DFT results

Q: What does rSCAN give for Pb2ZrNbO6 (P4mm) (remark: doubtful: it includes the strain energy of another functional's geometry)?
A: The formation enthalpy is -2.4 eV atom⁻¹.

Q: What does PET-OMat-S (machine-learned potential) give for Zn5STe4 (R3m)?
A: The formation enthalpy is -0.5 eV atom⁻¹.

Q: What does DFT (PBEsol) give for TiPtSe$_{4}$ (P2/m, #10) (remark: doubtful: it includes the strain energy of another functional's geometry)?
A: The formation enthalpy is -0.7 eV atom⁻¹.

Task: estimate the MACE-MPA-0 (machine-learned potential) result for SrCd2PSb (P3m1).
Answer: formation enthalpy -0.5 eV atom⁻¹